Task: estimate the r2SCAN0 result for EuGa2Se4 in Fddd, #70.
Answer: local spin moment on Eu 6.97 μB

Q: What does vdW-DF2 give for CdEuGeSe4 in Ama2, #40?
A: The local spin moment on Eu is 6.79 μB.

Q: What does GGA-PBE give for EuZn2P2 in P-3m1?
A: The local spin moment on Eu is 6.72 μB.

Task: estimate the PBE+D3 result for B20Eu9MgO41S2 in P63/m, #176.
Answer: local spin moment on Eu 6.33 μB

Q: What does GGA-PBE give for rock-salt EuSe?
A: The local spin moment on Eu is 6.77 μB.
Experimentally, EuSe (Fm-3m) has an ordered moment of 6.96 μB (NaCl type, for Eu, extrapolated to 0 K).

Q: What does GGA-PBEsol give for B6Eu in Pm-3m, #221?
A: The local spin moment on Eu is 6.65 μB.

Task: estimate the revPBE result for EuGeK2Se5 in P21/c, #14 (remark: it relaxed far from the starting structure).
Answer: local spin moment on Eu 6.80 μB

Q: What does HSE06+D3 give for Cd2EuP2 in P-3m1, #164?
A: The local spin moment on Eu is 6.89 μB.

Task: estimate the r2SCAN+rVV10 result for EuGeLi2S4 in I-42m, #121.
Answer: local spin moment on Eu 6.86 μB

Task: estimate the GGA-PBE result for EuGeKS4 in P21, #4.
Answer: local spin moment on Eu 6.38 μB

Task: estimate the revPBE+D3 result for EuO4V in I41/amd, #141.
Answer: local spin moment on Eu 6.00 μB

Task: estimate the PBE0 result for EuSe2 in I4/mcm, #140.
Answer: local spin moment on Eu 6.93 μB